Calculated properties

We ran a mean-field microkinetic model on rev-vdW-DF2 (worse than guessing on published processes) on thermal ALD of Mo on Mo(111) from MoH2Cp2, then H2O (doses: 10 Pa for 2 s then 100 Pa for 10 s, with 5 s purges) (remark: this model missed its lab check; the precursor already loosens a ligand as it lands; the model has no sink for the precursor's carbon, so any that stays limits growth; saturation is unsure, as dense layers rebuild the surface; no growth of Mo, with solid C favoured; that may be false, as this functional puts deposition too far uphill) and found that its net Mo deposition per ALD cycle at 100 °C is 0.00 atoms/nm².

When thermal ALD of MoSi2 on Si-terminated hexagonal MoSi2(10-11) from Mo(C6H6)2, then Si2H6 (doses: 10 Pa for 2 s then 100 Pa for 10 s, with 5 s purges) is calculated with a mean-field microkinetic model on RPBE//rev-vdW-DF2 (worse than guessing on published processes) (remark: this model missed its lab check; the model has no sink for the precursor's carbon, so any that stays limits growth; no growth of MoSi2; that may be false, as this functional puts deposition too far uphill), the net Mo deposition per ALD cycle at 100 °C is 0.00 atoms/nm², the net Si deposition per ALD cycle at 100 °C is 0.00 atoms/nm², the net Mo deposition per ALD cycle at 200 °C is 0.00 atoms/nm², the net Si deposition per ALD cycle at 200 °C is 0.00 atoms/nm², the net Mo deposition per ALD cycle at 300 °C is 0.00 atoms/nm² and the net Si deposition per ALD cycle at 300 °C is 0.00 atoms/nm².